Calculated properties

compound, symmetry, method, remark, Debye temperature Θ_D from the average sound velocity [K]
Pr2Ni2ON3, Fmmm, SevenNet-l3i5 (machine-learned potential), doubtful: it relaxed to a cell whose proportions differ from the given one's by over 8%, 425.3
HfZrBi, I4mm, PBEsol, -, 258.6
Mg8Pd2Sn3, Cmmm, PBEsol, -, 262.9
Ba2MgS2I2, I4/mmm, PBEsol, -, 214.3
Cd5S2SeTe2, Cm, PBEsol, -, 183.2
scandium niobate, C2/m, PBEsol, -, 497.9
TiMoGe, Pnma, PET-OMat-S (machine-learned potential), -, 459.5
BaSr3Se3Te, Immm, HSE06, -, 235.3
Hg2PoTe, P4/mmm, PET-MAD-S 1.6 (machine-learned potential), -, 140.2
AuSn3Sb, P2_1/c, PBEsol, -, 145.4
Yb2PdIr3, R-3m, SevenNet-l3i5 (machine-learned potential), -, 230.6
Hf2NbVN4, Cm, PBEsol, -, 574.7
PdSnTe4, P2_1/c, PET-MAD-S 1.6 (machine-learned potential), -, 131.5
Al2TeSe4, I4/m, PBEsol, -, 241.6
Rh2Pt, I4/mmm, PBEsol, -, 419.1
Mg4In4Ga, Cm, MACE-MPA-0 (machine-learned potential), -, 156.4
SrAg2Zn, R-3m, PBEsol, -, 207.9
IrNiAg5, Cm, MACE-MPA-0 (machine-learned potential), -, 239.0
RuRh2Co2Al5, Cm, PBEsol, -, 583.8
Y3Au4Ga2, C2/m, PBEsol, -, 244.1
Ti2RuAu, P4/mmm, PBEsol, -, 314.4
BaIn3Bi2, C2/m, PBEsol, -, 125.2
W3PN2, R32, PET-MAD-S 1.6 (machine-learned potential), -, 352.5
RuPd3Ni2, P2/m, r2SCAN, -, 384.1
V2FeGa, Ama2, PBEsol, -, 537.0
ScAl3N4, P-43m, HSE06, -, 764.9
AgCdHgAlTe4, I-4, HSE06, -, 171.4
Ag2Ga2SO3, C2, SevenNet-l3i5 (machine-learned potential), -, 238.2
Zr2Mn3Ge4, Fmmm, MACE-MPA-0 (machine-learned potential), -, 424.3
Sc2TaC2, C2/c, PBEsol, -, 548.4
Ta8CoNi3Al12, R-3m, MACE-MPA-0 (machine-learned potential), -, 461.2
Hf6AlAs2, P-62m, PBEsol, -, 306.0